{"formula": "R-Nb2O5", "sg": "C2/m", "case": "(010) surface, 7.6 Å film", "experimental value": "Nb2O5 (phase not stated): band gap = 3.4 eV (n-type)", "xc": "HSE03", "calculated bandgap energy [eV]": 3.9}
{"formula": "In₃Ga₄AsSb₆", "sg": "P1, triclinic", "case": "neutral In vacancy (site 3 of 3), pure-element reservoirs, 28-atom supercell", "xc": "PET-MAD-S 1.6 (machine-learned potential)", "energy of formation [eV]": 2.4}